DFT results

According to DFT-r2SCAN, the (001) surface of ZrPtZn5 (space group P4/mmm, No. 123) (top layer 2 Zn, then Pt) has a vacuum work function of 3.52 eV.
According to DFT-r2SCAN, the (001) surface of LaRhAs (space group I41md, No. 109) (top layer La, then As) has a vacuum work function of 2.44 eV.